1. ScRh2Sn (Fm-3m): r²SCAN electronic density of states N(EF) with SO coupling 0.51 per eV per atom
2. Pr2Tl (Pmmn): r²SCAN (remark: 4f levels left out) electronic density of states N(EF) with SO coupling 0.61 per eV per atom
3. TiTa3Mo (Cm): r²SCAN electronic density of states N(EF) with SO coupling 1.01 per eV per atom
4. Sn6As2Se3S (C2/m): r2SCAN+rVV10 electronic density of states N(EF) with SO coupling 0.39 per eV per atom
5. Ba3InBi (C2/m): r2SCAN+rVV10 electronic density of states N(EF) with SO coupling 0.83 per eV per atom
6. Sr2AgSb2 (C2/m): r2SCAN+rVV10 electronic density of states N(EF) with SO coupling 0.04 per eV per atom
7. Ni3RhPt3 (R-3): r²SCAN electronic density of states N(EF) with SO coupling 1.01 per eV per atom, cohesion energy calculated with SO coupling 4.97 eV/atom
8. PtInGe (P4/nmm): r²SCAN electronic density of states N(EF) with SO coupling 0.34 per eV per atom
9. Tl2Pu2Cl7 (Cmmm): r2SCAN+rVV10 electronic density of states N(EF) with SO coupling 0.80 per eV per atom
10. Hf2Nb2Al3 (P6/mmm): r²SCAN electronic density of states N(EF) with SO coupling 0.43 per eV per atom, cohesion energy calculated with SO coupling 5.54 eV/atom
11. Pt2SnGe (Pmmn): r²SCAN electronic density of states N(EF) with SO coupling 0.34 per eV per atom
12. Y2PtGe (P2_1/m): r²SCAN electronic density of states N(EF) with SO coupling 0.19 per eV per atom